DFT results

Boltzmann equation in r²SCAN run on Zn₂SeS (No. 115) finished: relative coherence contribution to the lattice thermal conductivity at 300 K (BTE, r2SCAN) = 0.40 %, lattice thermal conductivity anisotropy ratio κ_max/κ_min at 300 K (BTE, r2SCAN) = 1.13, lowest directional κL at 300 K (r2SCAN, phonon BTE) = 17.62 W m-1 K-1, average phonon linewidth-to-frequency ratio at 300 K from the Boltzmann transport equation with r2SCAN = 1.36 %, average κL at 300 K (BTE, r2SCAN) = 19.17 W m-1 K-1
DFT (r2SCAN) run on Mg2ZrO4 (C2/m), (100) surface finished: ionisation energy = 6.58 eV
hybrid DFT (HSE06) run on PuNbO₄ (No. 15) finished: calculated Eg (direct) = 2.67 eV
DFT (r2SCAN) run on Cr₈O₂₁ (No. 2) finished: calculated band gap = 1.17 eV